{"formula": "hydroxylated cubic bixbyite In₂O₃(111) with 3.4 bridging OH groups per nm²", "case": "reaction O-H* + InMe2Cl → O-InMeCl* + CH4 (first ligand exchange), 1.78 nm² cell", "xc": "ωB97M-V//r2SCAN+rVV10", "remark": "not checked against measurements", "adsorption energy prior to reaction, negative for binding [eV]": -2.21, "overall reaction energy, from separated reactants to separated products [eV]": -2.09, "reaction energy ΔE, separated reactants → adsorbed products (before desorption) [eV]": -2.21, "desorption energy of the gas-phase product [eV]": 0.12}
{"formula": "α-cristobalite SiO₂(101) with a single-silanol density of 4.9 nm⁻²", "case": "reaction O-InMe2* + OH → O-InMe(OH)* + Me (ligand's substitution by a radical; following O-H* + InMe3 → O-InMe2* + CH4; the grafted In is bonded to one O and one OH of the surface), 1.63 nm² cell", "xc": "HSE06-D3(BJ)//r2SCAN+rVV10 with a ωB97M-V cluster correction", "remark": "not checked against measurements; an electron probably moves, or a bond changes, on adsorption; the surface has already gained unpaired spins", "adsorption energy prior to reaction (negative values indicate binding) [eV]": -1.32}
{"formula": "bare NiO(100)", "case": "ligand transfer O* + CCl4 → O-CCl3* + Cl*, which hands Cl to a top Ni atom (originally bonded to 5 O), 1.38 nm² cell", "xc": "HSE06-D3(BJ)//r2SCAN+rVV10", "remark": "not checked against measurements", "pre-reaction adsorption energy, negative for a bound state [eV]": -0.74, "reaction energy ΔE = E(product) − E(separated reactants), most favorable site found [eV]": -1.62}
{"formula": "(0001) surface of β-Si₃N₄ covered with OH (6.0 nm⁻²) and NH (6.0 nm⁻²)", "case": "reaction O-H* + AlMe3 → O-AlMe2* + CH4 (first ligand exchange), 1.50 nm² cell", "xc": "HSE06-D3(BJ)//r2SCAN+rVV10 with a CCSD(T) cluster correction", "remark": "not checked against measurements", "adsorption energy prior to reaction (negative values indicate binding) [eV]": -1.21, "energy of the separated products relative to the separated reactants [eV]": -2.09, "ΔE (separated reactants → adsorbed products, before desorption) [eV]": -2.34, "E_des of the gas-phase product [eV]": 0.26}